Q: What does r2SCAN+rVV10 give for the (001) surface of Hg2Cd3SeS4 [I-4m2] (ending in half a plane of Hg over S and, on the other side, ending in half a plane of Hg over Se)?
A: The mean surface energy is 0.28 J/m² and the mean tensile surface stress averaged over directions is 0.2 N/m.